- methylated amorphous SiO₂ as a model for SiOCH, with 2.8 Si–CH₃ nm⁻² and 1.4 OH nm⁻², reaction O-H* + Ru(EtCp)(NC4H4) → O-Ru(EtCp)* + pyrrole (Ru(EtCp)(NC4H4) = (ethylcyclopentadienyl)(pyrrolyl)ruthenium) at a full inhibitor layer of (dimethylamino)trimethylsilane (bound by SiMe3(NMe2) + H* → SiC3H9* + C2H7N; 0.7 per nm²), 1.45 nm² periodic slab, gas held at 10 Pa: transition-state theory on r2SCAN+rVV10 (remark: not checked against measurements; one patch of a glass that a learned potential made; the slab may have a lower form; with estimated vibrations) Arrhenius activation energy of desorption of the gaseous product (250 °C) 0.92 eV, log10 of the prefactor of desorption of the gaseous product in s⁻¹ (250 °C) 17.4, log10 of the rate constant of desorption of the gaseous product in s⁻¹ (250 °C) 8.6
- amorphous Al2O3 with 7.2 OH per nm², reaction O-H* + Hf(MeCp)2Me(OMe) → O-Hf(MeCp)2(OMe)* + CH4 (Hf(MeCp)2Me(OMe) = methoxo(methyl)bis(methylcyclopentadienyl)hafnium), 2.22 nm² cell, gas at 10 Pa: transition-state theory on optB88-vdW//r2SCAN+rVV10 (remark: not checked against measurements; one patch of a glass that a learned potential made; the slab has a lower form) Arrhenius activation energy of desorption of the gaseous product (250 °C) 0.23 eV, log10 of the rate constant of desorption of the gaseous product in s⁻¹ (250 °C) 11.4
- amorphous HfO2 with 6.7 OH per nm², reaction O-H* + MoOF4 → O-MoOF3* + HF, 1.19 nm² cell, gas at 10 Pa: transition-state theory on ωB97M-V//r2SCAN+rVV10 (remark: not checked against measurements; one patch of a glass that a learned potential made) Arrhenius activation energy of desorption of the gaseous product (250 °C) 0.59 eV, log10 of the rate constant of desorption of the gaseous product in s⁻¹ (250 °C) 11.2
- amorphous Si3N4 with 4.3 NH2 and 4.3 NH per nm², carrying the product of Ru(tmm)(CO)3 → Ru(tmm)(CO)2* + CO, reaction Ru(tmm)(CO)2* + H2 → Ru(tmm)(CO)2(H2) (which leaves the surface), 1.16 nm² periodic slab, gas held at 10 Pa: transition-state theory on rev-vdW-DF2//r2SCAN+rVV10 (remark: not checked against measurements; its edge-sharing tetrahedra may be unusually reactive; one patch of a glass that a learned potential made; the slab has a lower form) Arrhenius activation energy of desorption of the gaseous product (250 °C) 0.50 eV, log10 of the rate constant of desorption of the gaseous product in s⁻¹ (250 °C) 13.0